Computed values

zinc-blende GaAs (F-43m), vacancy of Ga next to interstitial H, charge -2, C3v symmetry, local vibrational mode: the highest of 2, mainly a stretch of As-H by r2SCAN → deuterium isotopic shift Δν in the harmonic approximation (D substituted for the defect H) -624.0 1/cm, harmonic H/D frequency ratio with the defect's H replaced by D 1.405
4H-SiC (P63mc), B_{C}-F_{i}, 4H polytype, charge +1, Cs symmetry, local vibrational mode: the highest of 2, mainly a stretch of F-B by r2SCAN (remark: may lie within the host's longitudinal optical band) → Δω_harm (¹¹B→¹⁰B at defect B) 22.9 1/cm
ferroelectric orthorhombic HfO2, Si_{Hf}-Ta_{Hf}, charge +1, C1 symmetry, local vibrational mode: the 2nd highest of 3, mainly a stretch of O-Si by r2SCAN (remark: its lab check passed, but had no case like this; the structure may be metastable in r2SCAN) → ²⁸Si→³⁰Si isotope shift of the harmonic frequency for the defect's Si atom -2.0 1/cm
2H-MoS2 (P63/mmc), N_{S} defect, 2H polytype, at the measured lattice, charge -1, C3v symmetry, local vibrational mode: the 2nd highest of 3, 2-fold degenerate by r2SCAN → Δω_harm (¹⁴N → ¹⁵N at the defect N) -17.0 1/cm